Simulation summary

TiV2B4 (No. 71) by r2SCAN -> calculated electronic band gap 0.00 eV
Li3Mg2NbO6 (No. 70) by r2SCAN shifted to the HSE06 gap -> E_onset (direct absorption, α = 1/μm) 5.55 eV, calculated absorption edge offset above Eg 0.29 eV, E_onset (direct absorption, α = 10/μm) 5.77 eV, direct optical absorption coefficient α at λ = 589 nm 0.00 per μm, limiting efficiency of a 0.5-micrometre-thick solar cell based on the direct absorption spectrum 0.0 %
TiFeGa5 (No. 123) by r2SCAN -> bulk elastic modulus 108 GPa
La2IrPd3As4 (No. 115) by r2SCAN -> density ρ 9.29 g/cm3
Ca4P2O (I4/mmm) by r2SCAN -> K/μ 1.37, longitudinal wave velocity 7.10 km/s, transverse elastic wave velocity vt 4.31 km/s, mean sound velocity vm 4.77 km/s, θ_Debye 509 K, κL,min 1.1 W/m·K
MgHg2S3 (No. 36) by r2SCAN+rVV10 -> electron density-of-states effective mass 0.15 m_e, NC (300 K) 1.5e+18 per cm³, spacing of the two lowest CBs 1.34 eV, mh 1.2 m_e, density of states effective mass of holes 1.8 m_e, effective density of states at the valence band edge at 300 K 5.9e+19 per cm³
FrAmI3 (No. 63) by r2SCAN+rVV10 shifted to the HSE06 gap -> calculated absorption edge offset above Eg 0.07 eV, E_onset (direct absorption, α = 10/μm) 3.23 eV, direct optical absorption coefficient α at λ = 589 nm 0.00 per μm, limiting efficiency of a 0.5-micrometre-thick solar cell based on the direct absorption spectrum 18.5 %
PtAu2Zn3 (No. 15) by r2SCAN -> ε2^inter(0.5 eV) 56, ε2^inter(0.75 eV) 26, ε2^inter(1 eV) 21, ε2^inter(1.25 eV) 16, ε2^inter(1.5 eV) 11, ε2^inter(2 eV) 18
Mg2AuZn3 (No. 69) by r2SCAN -> reflectance at 450 nm 75 %, reflectance at 550 nm 66 %, reflectance at 633 nm 66 %, reflectance at 650 nm 67 %
TaNiCu (No. 187) by r2SCAN -> absolute value of the nuclear quadrupole coupling constant of nickel 9.00 MHz, highest ν_NQR(Ni) 4.50 MHz, electric field gradient Vzz at Cu 5.26 ×10²¹ V/m², asymmetry parameter of the electric field gradient at Cu 0.00, absolute value of the nuclear quadrupole coupling constant of copper 28.0 MHz, highest ν_NQR(Cu) 14.0 MHz
Ta2W (No. 139) by r2SCAN -> density of states at the Fermi energy 0.89 per eV per atom
Mn2SiF8 (No. 12) by r2SCAN+U -> conduction-band effective mass at 27° from [101] 0.53 m_e, electron effective mass along the b axis 0.55 m_e, conduction-band effective mass at 12° from [10−1] 0.57 m_e
BaSrCa2Pt (No. 123) by r2SCAN -> worst-axis resistivity scaling figure of merit ρ0 × λ 29.2 ×10⁻¹⁶ Ω m²
C7H17CoF3N5O6S (No. 4) by r2SCAN+rVV10 -> energy above hull (E_hull) 179 meV per atom, E_coh per atom 4.32 eV/atom, density ρ 2.01 g/cm3
Ba2Bi2S5 (No. 12) by r2SCAN shifted to the HSE06 gap + SOC -> calculated absorption edge offset above Eg 0.04 eV, E_onset (direct absorption, α = 10/μm) 1.69 eV, direct optical absorption coefficient α at λ = 589 nm 21 per μm, limiting efficiency of a 0.5-micrometre-thick solar cell based on the direct absorption spectrum 31.7 %
BaSr2Y6O12 (No. 174) by r2SCAN shifted to the HSE06 gap -> E_onset (direct absorption, α = 1/μm) 5.10 eV, calculated absorption edge offset above Eg 0.67 eV, E_onset (direct absorption, α = 10/μm) 6.24 eV, direct optical absorption coefficient α at λ = 589 nm 0.00 per μm, limiting efficiency of a 0.5-micrometre-thick solar cell based on the direct absorption spectrum 0.0 %
TiNbMnFe (No. 99) by r2SCAN -> electric field gradient Vzz at Ti -0.17 ×10²¹ V/m², asymmetry parameter of the electric field gradient at Ti 0.00, absolute value of the nuclear quadrupole coupling constant of titanium 0.991 MHz, highest ν_NQR(Ti) 0.212 MHz, electric field gradient Vzz at Nb 0.83 ×10²¹ V/m², asymmetry parameter of the electric field gradient at Nb 0.00
Na3ScPa2Te6 (No. 12) by r2SCAN+rVV10 -> volume 30.4 Å³ per atom
AmNbO4 (No. 13) by r2SCAN -> conduction-band effective mass 8.80 m_e
PdBe5 (No. 216) by r2SCAN -> perceptual lightness L* 77, CIE a* -1, CIE 1976 b* coordinate 11, chroma (C*ab) 11
Sr3Lu4O9 (R32) by HSE06 -> calculated minimum direct energy gap 4.71 eV, bandgap calculated with spin–orbit coupling (SOC) 4.67 eV, calculated smallest same-k valence-to-conduction gap with SOC 4.67 eV
CuCrHfS4 (Cm) by r2SCAN -> volume 19.5 Å³ per atom
Mn2Co3Zn3 (Pmmm) by r2SCAN -> magnetisation μ0M 1.36 T, spin polarization P at the Fermi energy -9 %
ZrPd2Au (I4/mmm) by r2SCAN -> worst-axis resistivity scaling figure of merit ρ0 × λ 16.9 ×10⁻¹⁶ Ω m²
RbTlCdCl6 (No. 149) by r2SCAN+rVV10 -> electric field gradient Vzz at Cd 0.26 ×10²¹ V/m², asymmetry parameter of the electric field gradient at Cd 0.00, electric field gradient Vzz at Cl 10.9 ×10²¹ V/m², asymmetry parameter of the electric field gradient at Cl 0.96, absolute value of the nuclear quadrupole coupling constant of chlorine 21.5 MHz, highest ν_NQR(Cl) 12.3 MHz
YHI (No. 166) by r2SCAN+rVV10 -> volume 23.2 Å³ per atom
Ru5ZnSi4 (P4/mmm), 99Ru Mössbauer spectrum by r2SCAN -> ⟨δ⟩ relative to Ru metal -0.45 mm/s
Sc4Ru2GaSn (No. 166) by r2SCAN -> λ_dip (reflectance) 650 nm, reflectivity at the dip 39 %
CsBC2F8 (No. 11) by r2SCAN shifted to the HSE06 gap -> refractive index at 589 nm in a direction 37° from the a axis 1.40, refractive index at 589 nm at 49° to the c axis 1.41, real part of the refractive index for E ∥ b at 589 nm 1.42
AgAlP2S6 (C2) by r2SCAN+rVV10 -> electric field gradient Vzz at P -0.76 ×10²¹ V/m², asymmetry parameter of the electric field gradient at P 0.19
VPdCu (No. 129) by r2SCAN -> volume 13.3 Å³ per atom
SrFe3Ge2 (No. 194) by r2SCAN -> real part of the dielectric constant at a wavelength of 633 nm -3.4, imaginary permittivity ε″ at 633 nm 9.6